## ruthenium in P63/mmc, atomic bromine adsorbed on the (0001) surface, (01-19) vicinal, no reconstruction, step B (close-packed, triangular microfacet), alternating A/B steps, average terrace width 10.5 Å, Br* in a mid-terrace hcp hollow, CN = 3 (terrace Ru), 1 Br/8.1 Å of step
PBEsol results
remark: not checked against measurements
energy relative to its best terrace site: 0.08 eV